Computed values

Within LAK on r²SCAN geometries, an O atom (bonded to 1 In, 1 Ga and 1 Zn; 2.18 Å from the defect) at an O vacancy holding two H (charge +2; as one H on metal and a hydroxyl; the missing O was bonded to 1 In and 2 Ga; nearest metals Ga at 1.9 Å, Ga at 2.1 Å, In at 2.3 Å, Zn at 2.9 Å and Zn at 3.1 Å) in InGaZnO4 in the amorphous state (remark: such values missed their lab check; a learned potential made the glass; includes a lasting rearrangement of the glass) is found to have a ¹⁷O QCC (C_Q) of 3.27 MHz.
A C atom (bonded to H, 2 C and Mg; one of 6 alike) of intact adsorbed MgCp2 on amorphous SiO2 surface at a coverage of 4.1 OH per nm² (coverage 0.69 per nm²) was studied in HSE06 ΔSCF on r²SCAN+rVV10 geometries (remark: not checked against measurements; one small patch, and a learned potential made the glass; the surface is metastable, as it has a lower form; partly dissociated, with a bond stretched by over 18%), where its C 1s XPS chemical shift vs. C bonded to H, 2 C and Mg in gaseous Cp2Mg equals -1.16 eV.